PBE gives tetragonal SrZrO3 (+1.6% uniaxial strain along [001]) a computed band-gap energy of 3.63 eV.